- Li$_{5}$NSe in P-6m2, hexagonal: r2SCAN+rVV10 net magnetic moment 0.00 μB per atom
- AlLaLi$_{2}$O$_{4}$ in I-42m, tetragonal: r²SCAN theoretical band gap 5.30 eV
- Ti$_{7}$Hf$_{6}$B$_{16}$ in Imm2, orthorhombic: r²SCAN density 8.31 g/cm³, energy above competing phases 18 meV/atom, cohesive energy 6.77 eV/atom, states at Fermi level 0.32 per eV per atom
- HfBa$_{2}$GeO$_{6}$ in Fm-3m, cubic: HSE06 theoretical band gap 5.91 eV
- half-Heusler RuNbSb: r2SCAN+rVV10 bulk modulus 187 GPa
- Mn$_{4}$OS$_{3}$ in R3m, rhombohedral: PBE volume 19.8 Å³ per atom
- Ir2MnGa in Fm-3m: r²SCAN net magnetic moment 0.00 μB per atom
- TeOF$_{2}$ in P2$_{1}$, monoclinic: r²SCAN density 4.91 g/cm³, energy above competing phases -10 meV/atom, cohesive energy 3.54 eV/atom